First-principles data

RuAgCo (space group Pmm2) (on the lattice of RuIrCo) was studied in DFT-PBEsol, where its reflectivity at 589 nm equals 71.49 %, its index of refraction at 589 nm equals 3.156, its imaginary refractive index (589 nm) equals 5.197, its index of refraction at 193 nm equals 0.993 and its imaginary refractive index (193 nm) equals 2.002.

intermetallic Co2AlSn2 (space group P-3m1) was studied in hybrid DFT (HSE06), where its ΔH_f equals 0.0 eV/atom.

BeCuGaSe3 (space group Cc) was studied in GLLB-SC, where its electron effective mass m* equals 0.16 mₑ.

Ge2Te4Ti (space group C2/m) was studied in GAM, where its V/N equals 32 Å^3/atom.

Within r2SCAN+rVV10, MnC18N5H16O4 (space group P-1) (uniaxial [001] strain of +3%) is found to have a magnetization M of 0.1 μB per atom.

Within HSEsol, LiYBr4 (space group P2/m) (+1% uniaxial strain along [010]) is found to have a computed VBM–CBM gap of 4.3 eV.

Within DFT (r2SCAN), GeSb2Se2Te2 (space group R-3m) (0.5 GPa) is found to have a density of states N(E) averaged over approximately E_F ± 0.2 eV of 0.451 states/eV per atom.

Within CHGNet 0.3.0 (machine-learned potential), nickeline (AsNi) (under biaxial strain of +0.75% in the (0001) plane) is found to have a lowest optical phonon frequency at Γ (imaginary shown as negative) of 56.33 cm-1.